C17H17NO5 [#2]
functional: r2SCAN+rVV10
mean Bader charge (C): 0.36 e
mean Bader charge (H): 0.07 e
mean Bader charge (O): -1.20 e
mean Bader charge (N): -1.29 e

AcInTeO6 [P-31c]
functional: r2SCAN
mean Bader charge (In): 1.98 e
mean Bader charge (Ac): 2.43 e
mean Bader charge (Te): 3.42 e
mean Bader charge (O): -1.31 e

antifluorite Na2O
functional: r2SCAN
mean Bader charge (Na): 0.82 e
mean Bader charge (O): -1.64 e

Cr4Si4O13 [#2]
functional: r2SCAN+U
mean Bader charge (Cr): 1.72 e
mean Bader charge (Si): 3.32 e
mean Bader charge (O): -1.55 e